Calculated properties

gas-phase reaction InMe2(NHMe) → InHMe2 + HN=CH2 by transition-state theory on ωB97M(2)//PBE0-D3(BJ) (remark: not checked against measurements) → common logarithm of the unimolecular rate coefficient in the high-pressure limit (s⁻¹), 200 °C -3.6, common logarithm of the unimolecular rate coefficient in the high-pressure limit (s⁻¹), 300 °C -0.7, common logarithm of the unimolecular rate coefficient in the high-pressure limit (s⁻¹), 400 °C 1.3
gas-phase reaction GaCl2(StBu) → GaCl2(SH) + Me2C=CH2 by transition-state theory on CCSD(T)//PBE0-D3(BJ) (remark: not checked against measurements) → common logarithm of the unimolecular rate coefficient in the high-pressure limit (s⁻¹), 200 °C -9.2, common logarithm of the unimolecular rate coefficient in the high-pressure limit (s⁻¹), 300 °C -5.1, common logarithm of the unimolecular rate coefficient in the high-pressure limit (s⁻¹), 400 °C -2.2
gas-phase reaction Hf(iPr)(NMe2)3 → HfH(NMe2)3 + propene by transition-state theory on PBE0-D3(BJ) (remark: not checked against measurements) → common logarithm of the unimolecular rate coefficient in the high-pressure limit (s⁻¹), 200 °C -2.8, common logarithm of the unimolecular rate coefficient in the high-pressure limit (s⁻¹), 300 °C 0.0, common logarithm of the unimolecular rate coefficient in the high-pressure limit (s⁻¹), 400 °C 1.9
gas-phase reaction Se(NiPr2)2 → Se(NHiPr)(NiPr2) + propene by transition-state theory on r²SCAN-D4//PBE0-D3(BJ) (remark: not checked against measurements) → common logarithm of the unimolecular rate coefficient in the high-pressure limit (s⁻¹), 200 °C -14.5, common logarithm of the unimolecular rate coefficient in the high-pressure limit (s⁻¹), 300 °C -9.7, common logarithm of the unimolecular rate coefficient in the high-pressure limit (s⁻¹), 400 °C -6.3
the gas-phase reaction Si(nBu)(OMe)3 → SiH(OMe)3 + C4H8, C4H8: 1-butene by transition-state theory on ωB97M-V//PBE0-D3(BJ) (remark: not checked against measurements) → common logarithm of the unimolecular rate coefficient in the high-pressure limit (s⁻¹), 200 °C -23.4, common logarithm of the unimolecular rate coefficient in the high-pressure limit (s⁻¹), 300 °C -17.1, common logarithm of the unimolecular rate coefficient in the high-pressure limit (s⁻¹), 400 °C -12.6
gas-phase reaction MoH(NMe2)3 → Mo(NMe2)2 + HNMe2 by transition-state theory on r²SCAN-D4//PBE0-D3(BJ) (remark: not checked against measurements; the saddle lies below the separated products; a ground state's spin is unsure; the products need a change of spin) → common logarithm of the unimolecular rate coefficient in the high-pressure limit (s⁻¹), 200 °C -5.8, common logarithm of the unimolecular rate coefficient in the high-pressure limit (s⁻¹), 300 °C -2.5, common logarithm of the unimolecular rate coefficient in the high-pressure limit (s⁻¹), 400 °C -0.2
gas-phase reaction Cd(NEt2)2 → Cd(NHEt)(NEt2) + C2H4 by transition-state theory on CCSD(T)//PBE0-D3(BJ) (remark: not checked against measurements; a lower saddle may have been missed) → common logarithm of the unimolecular rate coefficient in the high-pressure limit (s⁻¹), 200 °C -14.5, common logarithm of the unimolecular rate coefficient in the high-pressure limit (s⁻¹), 300 °C -9.6, common logarithm of the unimolecular rate coefficient in the high-pressure limit (s⁻¹), 400 °C -6.1
gas-phase reaction BiH3 → BiH + H2 by transition-state theory on CCSD(T)//PBE0-D3(BJ) (remark: not checked against measurements; the products need a change of spin) → common logarithm of the unimolecular rate coefficient in the high-pressure limit (s⁻¹), 200 °C 1.6, common logarithm of the unimolecular rate coefficient in the high-pressure limit (s⁻¹), 300 °C 3.7, common logarithm of the unimolecular rate coefficient in the high-pressure limit (s⁻¹), 400 °C 5.2
gas-phase reaction Sn(OEt)2 → SnH(OEt) + MeCHO by transition-state theory on ωB97M-V//PBE0-D3(BJ) (remark: not checked against measurements; the saddle lies below the separated products) → common logarithm of the unimolecular rate coefficient in the high-pressure limit (s⁻¹), 200 °C -0.8, common logarithm of the unimolecular rate coefficient in the high-pressure limit (s⁻¹), 300 °C 1.7, common logarithm of the unimolecular rate coefficient in the high-pressure limit (s⁻¹), 400 °C 3.5
gas-phase reaction Si(vinyl)4 → SiH(vinyl)3 + C2H2 by transition-state theory on ωB97M-V//PBE0-D3(BJ) (remark: not checked against measurements) → common logarithm of the unimolecular rate coefficient in the high-pressure limit (s⁻¹), 200 °C -27.9, common logarithm of the unimolecular rate coefficient in the high-pressure limit (s⁻¹), 300 °C -20.6, common logarithm of the unimolecular rate coefficient in the high-pressure limit (s⁻¹), 400 °C -15.5
gas-phase reaction Se(nPr)2 → SeH(nPr) + propene by transition-state theory on ωB97M(2)//PBE0-D3(BJ) (remark: not checked against measurements) → common logarithm of the unimolecular rate coefficient in the high-pressure limit (s⁻¹), 200 °C -18.3, common logarithm of the unimolecular rate coefficient in the high-pressure limit (s⁻¹), 300 °C -12.6, common logarithm of the unimolecular rate coefficient in the high-pressure limit (s⁻¹), 400 °C -8.6
gas-phase reaction Pb(OiPr)2 → PbH(OiPr) + Me2CO by transition-state theory on PBE0-D3(BJ) (remark: not checked against measurements; the saddle lies below the separated products) → common logarithm of the unimolecular rate coefficient in the high-pressure limit (s⁻¹), 200 °C 2.8, common logarithm of the unimolecular rate coefficient in the high-pressure limit (s⁻¹), 300 °C 4.6, common logarithm of the unimolecular rate coefficient in the high-pressure limit (s⁻¹), 400 °C 6.0
gas-phase reaction Ag(OMe) → AgH + HCHO by transition-state theory on r²SCAN-D4//PBE0-D3(BJ) (remark: not checked against measurements) → common logarithm of the unimolecular rate coefficient in the high-pressure limit (s⁻¹), 200 °C 0.8, common logarithm of the unimolecular rate coefficient in the high-pressure limit (s⁻¹), 300 °C 3.0, common logarithm of the unimolecular rate coefficient in the high-pressure limit (s⁻¹), 400 °C 4.6
the gas-phase reaction SeHEt → SeH2 + C2H4 by transition-state theory on ωB97M(2)//PBE0-D3(BJ) (remark: not checked against measurements) → common logarithm of the unimolecular rate coefficient in the high-pressure limit (s⁻¹), 200 °C -16.8, common logarithm of the unimolecular rate coefficient in the high-pressure limit (s⁻¹), 300 °C -11.5, common logarithm of the unimolecular rate coefficient in the high-pressure limit (s⁻¹), 400 °C -7.8
the gas-phase reaction Pb(OiPr)4 → Pb(OH)(OiPr)3 + propene by transition-state theory on PBE0-D3(BJ)//ωB97M-V (remark: not checked against measurements) → common logarithm of the unimolecular rate coefficient in the high-pressure limit (s⁻¹), 200 °C -12.2, common logarithm of the unimolecular rate coefficient in the high-pressure limit (s⁻¹), 300 °C -7.5, common logarithm of the unimolecular rate coefficient in the high-pressure limit (s⁻¹), 400 °C -4.2
gas-phase reaction Si(NHtBu)4 → Si(NH2)(NHtBu)3 + Me2C=CH2 by transition-state theory on ωB97M(2)//PBE0-D3(BJ) (remark: not checked against measurements) → common logarithm of the unimolecular rate coefficient in the high-pressure limit (s⁻¹), 200 °C -18.1, common logarithm of the unimolecular rate coefficient in the high-pressure limit (s⁻¹), 300 °C -12.6, common logarithm of the unimolecular rate coefficient in the high-pressure limit (s⁻¹), 400 °C -8.8
gas-phase reaction Ti(vinyl)Cl3 → TiHCl3 + C2H2 by transition-state theory on CCSD(T)//ωB97M-V (remark: not checked against measurements; the saddle lies below the separated products) → common logarithm of the unimolecular rate coefficient in the high-pressure limit (s⁻¹), 200 °C -6.9, common logarithm of the unimolecular rate coefficient in the high-pressure limit (s⁻¹), 300 °C -3.4, common logarithm of the unimolecular rate coefficient in the high-pressure limit (s⁻¹), 400 °C -0.9
gas-phase reaction Ga(iPr)Cl2 → GaHCl2 + propene by transition-state theory on CCSD(T)//PBE0-D3(BJ) (remark: not checked against measurements) → common logarithm of the unimolecular rate coefficient in the high-pressure limit (s⁻¹), 200 °C -9.0, common logarithm of the unimolecular rate coefficient in the high-pressure limit (s⁻¹), 300 °C -5.1, common logarithm of the unimolecular rate coefficient in the high-pressure limit (s⁻¹), 400 °C -2.4
the gas-phase reaction V(OMe)4 → VH(OMe)3 + HCHO by transition-state theory on PBE0-D3(BJ) (remark: not checked against measurements; the saddle lies below the separated products) → common logarithm of the unimolecular rate coefficient in the high-pressure limit (s⁻¹), 200 °C -11.9, common logarithm of the unimolecular rate coefficient in the high-pressure limit (s⁻¹), 300 °C -7.4, common logarithm of the unimolecular rate coefficient in the high-pressure limit (s⁻¹), 400 °C -4.2
gas-phase reaction Ge(NiPr2)4 → GeH(NiPr2)3 + iPrN=CMe2 by transition-state theory on ωB97M(2)//PBE0-D3(BJ) (remark: not checked against measurements) → common logarithm of the unimolecular rate coefficient in the high-pressure limit (s⁻¹), 200 °C -16.7, common logarithm of the unimolecular rate coefficient in the high-pressure limit (s⁻¹), 300 °C -11.4, common logarithm of the unimolecular rate coefficient in the high-pressure limit (s⁻¹), 400 °C -7.7
gas-phase reaction BMe2(OMe) → BHMe2 + HCHO by transition-state theory on r²SCAN-D4//PBE0-D3(BJ) (remark: not checked against measurements) → common logarithm of the unimolecular rate coefficient in the high-pressure limit (s⁻¹), 200 °C -13.9, common logarithm of the unimolecular rate coefficient in the high-pressure limit (s⁻¹), 300 °C -9.2, common logarithm of the unimolecular rate coefficient in the high-pressure limit (s⁻¹), 400 °C -5.8
gas-phase reaction WO2(OiPr)2 → WO2H(OiPr) + Me2CO by transition-state theory on CCSD(T)//PBE0-D3(BJ) (remark: not checked against measurements) → common logarithm of the unimolecular rate coefficient in the high-pressure limit (s⁻¹), 200 °C -6.8, common logarithm of the unimolecular rate coefficient in the high-pressure limit (s⁻¹), 300 °C -3.2, common logarithm of the unimolecular rate coefficient in the high-pressure limit (s⁻¹), 400 °C -0.7
gas-phase reaction Ag(NEtMe) → AgH + MeN=CHMe by transition-state theory on r²SCAN-D4//PBE0-D3(BJ) (remark: not checked against measurements) → common logarithm of the unimolecular rate coefficient in the high-pressure limit (s⁻¹), 200 °C -2.9, common logarithm of the unimolecular rate coefficient in the high-pressure limit (s⁻¹), 300 °C -0.1, common logarithm of the unimolecular rate coefficient in the high-pressure limit (s⁻¹), 400 °C 2.0
the gas-phase reaction MoO2HF → MoO2 + HF by transition-state theory on ωB97M-V (remark: not checked against measurements; the saddle lies below the separated products; the program warned about an electronic state; the products need a change of spin) → common logarithm of the unimolecular rate coefficient in the high-pressure limit (s⁻¹), 200 °C -17.5, common logarithm of the unimolecular rate coefficient in the high-pressure limit (s⁻¹), 300 °C -12.0, common logarithm of the unimolecular rate coefficient in the high-pressure limit (s⁻¹), 400 °C -8.2